With r2SCAN meta-GGA, we obtain for Tl5Au2Tc (space group P21/m) a ρ of 12.29 g/cc, a decomposition energy (negative if stable) of 46 meV/atom, a cohesive energy of 2.94 eV atom⁻¹ and a total DOS at the Fermi energy of 0.47 per eV per atom.
With r2SCAN meta-GGA, we obtain for Ir5Ta2Si (space group P4/mmm) a ρ of 19.05 g/cc, a decomposition energy (negative if stable) of 196 meV/atom, a cohesive energy of 7.61 eV atom⁻¹ and a total DOS at the Fermi energy of 0.36 per eV per atom.
With r2SCAN meta-GGA, we obtain for In3ScO3 (space group P-3m1) a ρ of 6.19 g/cc, a cohesive energy of 4.79 eV atom⁻¹ and a total DOS at the Fermi energy of 0.167 per eV per atom.
With r2SCAN meta-GGA, we obtain for GaCuSi2 (space group Cmmm) a ρ of 4.66 g/cc, a decomposition energy (negative if stable) of 55 meV/atom, a cohesive energy of 4.02 eV atom⁻¹ and a total DOS at the Fermi energy of 0.14 per eV per atom.
With r2SCAN+rVV10, we obtain for RaNdAgTe3 (space group Cmcm) a ρ of 6.95 g/cc.
Calculations on TiCr2AlN4 (space group Imma) with r2SCAN meta-GGA yield a ρ of 5.48 g/cc, a decomposition energy (negative if stable) of 111 meV/atom, a cohesive energy of 5.51 eV atom⁻¹ and a total DOS at the Fermi energy of 0.13 per eV per atom.
Calculations on LiBaRuF6 (space group P21/c) with r2SCAN meta-GGA yield a ρ of 4.86 g/cc, a decomposition energy (negative if stable) of 45 meV/atom and a cohesive energy of 4.64 eV atom⁻¹.
Calculations on Pb3Sn2GeTe6 (space group P3m1) (no spin) with r2SCAN+rVV10 yield a ρ of 7.32 g/cc and a cohesive energy of 3.27 eV atom⁻¹.
With r2SCAN+U, we obtain for rutile FeF2 (space group P42/mnm) a ρ of 4.24 g/cc and a decomposition energy (negative if stable) of -193 meV/atom. Experiment gives it a density of 4.28 g/cm³ (rutile).
Calculations on Ag3ZrSi (space group C2/m) with r2SCAN meta-GGA yield a ρ of 8.42 g/cc, a decomposition energy (negative if stable) of 38 meV/atom, a cohesive energy of 4.15 eV atom⁻¹ and a total DOS at the Fermi energy of 0.28 per eV per atom.
Calculations on SrAu4S3 (space group P2/m) with r2SCAN meta-GGA yield a ρ of 8.34 g/cc and a cohesive energy of 3.72 eV atom⁻¹.
With r2SCAN+rVV10, we obtain for Co2Y2Se5 (space group Imm2) a ρ of 5.27 g/cc, a decomposition energy (negative if stable) of 64 meV/atom and a cohesive energy of 4.86 eV atom⁻¹.